1. Ba2MgCu3Sb4 in C222, Pt substituting for Cu (4-fold site), 1 in 9: BEEF-vdW (remark: doubtful: it includes the strain energy of another functional's geometry) ΔE_sub -0.49 eV
2. intermetallic SrMg2PtIn in No. 107, Ag_In center, sublattice concentration 1/5: HSE06 ΔE_sub 0.21 eV